Cu2CdGeS4 (Pmn21), at 12 GPa
functional: r2SCAN-L
absorption edge at α = 10 μm⁻¹: 2.565 eV
reflectance R at λ = 589 nm: 26.79 %
real part of the complex refractive index at 589 nm: 3.132
imaginary part of the refractive index at 589 nm: 0.197
real part of the complex refractive index at 193 nm: 2.346
imaginary part of the refractive index at 193 nm: 1.798